Computed values

orthorhombic W$_2$MoGe$_2$Si$_4$ (space group Fmm2, orthorhombic), neutral Ge antisite on the Si site (next to 4 Ge, 1 Mo, 1 Si and 4 W), supercell size: 27 atoms, reference: pure elements
functional: DFT-LDA
remark: doubtful: it includes the strain energy of another functional's geometry
defect formation energy: 0.63 eV

A15 Nb3Pb (space group Pm-3n), neutral Pb vacancy, 32-atom cell, Pb-rich
functional: PET-OMat-S (machine-learned potential)
defect formation energy: 2.88 eV

trigonal Ta$_2$NbC$_3$ (space group P-3m1, trigonal), neutral Nb vacancy defect, supercell size: 24 atoms, reference: pure elements
functional: PET-OMat-S (machine-learned potential)
defect formation energy: 3.75 eV

rhombohedral CdInAlO$_4$ (space group R3m, rhombohedral), neutral Al vacancy defect, supercell size: 28 atoms, reference: pure elements
functional: DFT (PBE)
defect formation energy: 11.17 eV

tetragonal HfAl (space group P4/mmm, tetragonal), neutral Al vacancy defect, supercell of 32 atoms, under aluminum-rich conditions
functional: MACE-MPA-0 (machine-learned potential)
defect formation energy: 2.54 eV

rock-salt MgS (space group Fm-3m), neutral S interstitial, 32-atom cell, Mg-rich
functional: MACE-MPA-0 (machine-learned potential)
defect formation energy: 5.43 eV

hexagonal YSeH (space group P-6m2, hexagonal), neutral Se vacancy defect, supercell size: 24 atoms, reference: pure elements
functional: PET-OMat-S (machine-learned potential)
defect formation energy: 4.21 eV

ZnSe, neutral Se vacancy defect, supercell of 32 atoms, under selenium-rich conditions
functional: MACE-MPA-0 (machine-learned potential)
defect formation energy: 3.58 eV

tetragonal Hf$_3$ZrO$_8$ (space group P-42m, tetragonal), neutral O vacancy defect (next to 1 Hf and 1 Zr), supercell size: 48 atoms, reference: pure elements
functional: MACE-MPA-0 (machine-learned potential)
defect formation energy: 4.31 eV

HfNbCN (space group P4/mmm), neutral Hf vacancy, under +1.5% of biaxial strain in the (001) plane (on the ordered crystal's own axes), 32-atom cell, from the pure elements
functional: AM05
remark: doubtful: it includes the strain energy of another functional's geometry
defect formation energy: 4.31 eV

Al2AsP (space group P3m1), neutral Al vacancy (next to 3 As and 1 P), 32-atom cell, from the pure elements
functional: r2SCAN meta-GGA
remark: doubtful: it includes the strain energy of another functional's geometry
defect formation energy: 4.46 eV

Nb3Ir (space group Pm-3n), neutral Ir vacancy, 32-atom cell, Nb-rich
functional: DFT (PBEsol)
defect formation energy: 3.53 eV

trigonal MgZnTe$_2$ (space group P3m1, trigonal), neutral Te vacancy defect (next to 4 Zn), supercell size: 32 atoms, reference: pure elements
functional: MACE-MPA-0 (machine-learned potential)
defect formation energy: 2.96 eV

orthorhombic HfTiO$_4$ (space group Pmn2$_1$, orthorhombic), neutral Ti vacancy defect, supercell size: 24 atoms, reference: pure elements
functional: vdW-DF2
defect formation energy: 15.24 eV

Mn2SSe (space group R-3m), neutral Se vacancy, 28-atom cell, from the pure elements
functional: LAK
remark: doubtful: it includes the strain energy of another functional's geometry
defect formation energy: 5.21 eV

hexagonal WMoS$_4$ (space group P-6m2, hexagonal), neutral Mo vacancy defect, supercell size: 24 atoms, reference: pure elements
functional: MACE-MPA-0+D3(BJ) (machine-learned potential)
defect formation energy: 5.57 eV